Calculations on Rb<sub>2</sub>PdPoO<sub>6</sub> (P-3m1, No. 164) with r2SCAN yield a volume per atom of 18.3 A^3/atom.
With r2SCAN, we obtain for Cu<sub>4</sub>Sn<sub>2</sub>S<sub>5</sub> (R-3m, No. 166) an electric field gradient V<sub>zz</sub> at Sn of 0.37 ×10²¹ V/m² and an EFG asymmetry parameter η at the Sn site of 0.00.
Calculations on LiTlTiF6 (P312) with r2SCAN yield an electron effective mass m<sub>n</sub>* (density of states) of 34 m_0, an effective density of states in the conduction band at 300 K of 5e+21 cm⁻³, a spacing of the two lowest CBs of 0.00 eV, a hole effective mass of 1.5 m_0, a hole DOS mass m<sub>dh</sub> of 1.7 m_0 and a N<sub>v</sub> at 300 K of 5.3e+19 cm⁻³.
Calculations on CsK<sub>4</sub>CuAs<sub>2</sub> (P6<sub>3</sub>/mmc, No. 194) with r2SCAN+rVV10 yield a distance to the convex hull of 5 meV/atom, an atomisation energy per atom of 2.30 eV/atom and a calculated density of 3.08 g cm⁻³.